Computed values

CaNb<sub>3</sub>S<sub>6</sub> in P6<sub>3</sub>22 | DFT-r2SCAN | σ<sub>abs</sub>/V for a small spherical nanoparticle in water at λ = 400–700 nm 6.4 μm²/μm³ | σ<sub>abs</sub>/V for a small spherical nanoparticle in water at λ = 700–1350 nm 0.55 μm²/μm³
NiPdY<sub>2</sub> in P2<sub>1</sub>/m | DFT-r2SCAN | σ<sub>abs</sub>/V for a small spherical nanoparticle in water at λ = 400–700 nm 20 μm²/μm³ | σ<sub>abs</sub>/V for a small spherical nanoparticle in water at λ = 700–1350 nm 5.8 μm²/μm³
GeSbY in Cmcm | DFT-r2SCAN | σ<sub>abs</sub>/V for a small spherical nanoparticle in water at λ = 400–700 nm 15 μm²/μm³ | σ<sub>abs</sub>/V for a small spherical nanoparticle in water at λ = 700–1350 nm 4.7 μm²/μm³
MgPt<sub>4</sub>Sr<sub>2</sub>Zn<sub>3</sub> in P-4m2 | DFT-r2SCAN | σ<sub>abs</sub>/V for a small spherical nanoparticle in water at λ = 400–700 nm 22 μm²/μm³ | σ<sub>abs</sub>/V for a small spherical nanoparticle in water at λ = 700–1350 nm 4.9 μm²/μm³
La8AuIn2 in C2/m | DFT-r2SCAN | σ<sub>abs</sub>/V for a small spherical nanoparticle in water at λ = 400–700 nm 15 μm²/μm³ | σ<sub>abs</sub>/V for a small spherical nanoparticle in water at λ = 700–1350 nm 4.0 μm²/μm³
Al<sub>5</sub>Co<sub>2</sub>Zr in I4/mmm | DFT-r2SCAN | σ<sub>abs</sub>/V for a small spherical nanoparticle in water at λ = 400–700 nm 13 μm²/μm³ | σ<sub>abs</sub>/V for a small spherical nanoparticle in water at λ = 700–1350 nm 5.6 μm²/μm³
B<sub>2</sub>CEuNi<sub>2</sub> in I4/mmm | DFT-r2SCAN | σ<sub>abs</sub>/V for a small spherical nanoparticle in water at λ = 400–700 nm 17 μm²/μm³ | σ<sub>abs</sub>/V for a small spherical nanoparticle in water at λ = 700–1350 nm 6.0 μm²/μm³
Rh<sub>3</sub>Si<sub>2</sub>Zr in C2/m | DFT-r2SCAN | σ<sub>abs</sub>/V for a small spherical nanoparticle in water at λ = 400–700 nm 14 μm²/μm³ | σ<sub>abs</sub>/V for a small spherical nanoparticle in water at λ = 700–1350 nm 4.6 μm²/μm³
Pu2C3-type lanthanum sesquicarbide | DFT-r2SCAN | σ<sub>abs</sub>/V for a small spherical nanoparticle in water at λ = 400–700 nm 33 μm²/μm³ | σ<sub>abs</sub>/V for a small spherical nanoparticle in water at λ = 700–1350 nm 8.3 μm²/μm³
Ba3Pd2Zn3 in Cmcm | DFT-r2SCAN | σ<sub>abs</sub>/V for a small spherical nanoparticle in water at λ = 400–700 nm 27 μm²/μm³ | σ<sub>abs</sub>/V for a small spherical nanoparticle in water at λ = 700–1350 nm 6.1 μm²/μm³
Cu<sub>2</sub>La<sub>2</sub>Sn<sub>3</sub> in Cmcm | DFT-r2SCAN | σ<sub>abs</sub>/V for a small spherical nanoparticle in water at λ = 400–700 nm 13 μm²/μm³ | σ<sub>abs</sub>/V for a small spherical nanoparticle in water at λ = 700–1350 nm 4.6 μm²/μm³
Ga<sub>3</sub>In<sub>8</sub>Sn<sub>4</sub> in P-4m2 | DFT-r2SCAN | σ<sub>abs</sub>/V for a small spherical nanoparticle in water at λ = 400–700 nm 4.2 μm²/μm³ | σ<sub>abs</sub>/V for a small spherical nanoparticle in water at λ = 700–1350 nm 1.0 μm²/μm³
Ge<sub>2</sub>HfNb<sub>2</sub> in P4/mbm | DFT-r2SCAN | σ<sub>abs</sub>/V for a small spherical nanoparticle in water at λ = 400–700 nm 13 μm²/μm³ | σ<sub>abs</sub>/V for a small spherical nanoparticle in water at λ = 700–1350 nm 4.5 μm²/μm³
Rh<sub>4</sub>RuY<sub>5</sub> in P4/mmm | DFT-r2SCAN | σ<sub>abs</sub>/V for a small spherical nanoparticle in water at λ = 400–700 nm 22 μm²/μm³ | σ<sub>abs</sub>/V for a small spherical nanoparticle in water at λ = 700–1350 nm 6.4 μm²/μm³
BCHfNi in P4/nmm | DFT-r2SCAN | σ<sub>abs</sub>/V for a small spherical nanoparticle in water at λ = 400–700 nm 17 μm²/μm³ | σ<sub>abs</sub>/V for a small spherical nanoparticle in water at λ = 700–1350 nm 6.3 μm²/μm³
HfMgPdZn in F-43m | DFT-r2SCAN | σ<sub>abs</sub>/V for a small spherical nanoparticle in water at λ = 400–700 nm 22 μm²/μm³ | σ<sub>abs</sub>/V for a small spherical nanoparticle in water at λ = 700–1350 nm 5.8 μm²/μm³